formula & symmetry & system & functional & result & observed \\
\hline
NbZrTa2Ge2 & I4mm & - & r2SCAN-L & E$_{form}$ -0.48 eV atom⁻¹ & - \\
beta-cristobalite SiO$_{2}$ & I$\bar{4}$2d, #122 & +2% uniaxial strain along [100] & mBEEF & calculated energy gap 6.23 eV & unstrained SiO2 (quartz, P3121): band gap 9.0 eV (approximate) \\
KTlTeSe$_{4}$ & Cm, #8 & - & HLE16 & average electronic part of the relative permittivity 7.461; mean long-wavelength refractive index 2.732 & - \\
AgZn$_{2}$Ga & R3m, #160 & - & N12 & mean density of states in a window of roughly ±0.2 eV centred on E$_{F}$ 0.281 states/eV per atom; mean Fermi speed 10.10 10⁵ m/s & - \\